Calculated properties

When an In atom (neighbours O at 2.05, 2.12, 2.16 and 2.24 Å; nearest metal Ga at 2.98 Å; 1.83 Å from the defect) with the most spin in its sphere at an O vacancy (charge +1; the missing O was bonded to 3 In; nearest metals In at 1.8 Å, In at 2.0 Å, In at 2.2 Å, Zn at 3.2 Å and Zn at 3.4 Å) in InGaZnO$_4$ (amorphous, low density, 4.75 g/cm³) is calculated with LAK on r2SCAN geometries (remark: not checked against measurements; a learned potential made the glass; the isotropic part lacks core polarization; this form is never the stable one in HSE06), the A$_{iso}$(¹¹⁵In) is 2304 MHz, the principal ¹¹⁵In hyperfine coupling constant of least magnitude is 2218 MHz, the ¹¹⁵In HFCC (intermediate-magnitude principal component) is 2221 MHz and the ¹¹⁵In hyperfine coupling tensor principal component (largest in magnitude) is 2474 MHz.